Formula; Symmetry; Theory; Remark; Onset of direct absorption at 1 per μm [eV]; Theoretical onset above band gap [eV]; Onset of direct absorption at 10 per μm [eV]; Direct absorption at 589 nm [per μm]; Efficiency of an ideal solar cell 0.5 μm thick by direct absorption [%]
GeS2; I-42d; r2SCAN shifted to the HSE06 gap; -; 3.94; 0.24; 4.11; 0.00; 0.1
Cs3LaPm2S6; C2/m; r2SCAN+rVV10 shifted to the HSE06 gap; 4f levels left out; 3.44; 0.33; 3.62; 0.00; 1.4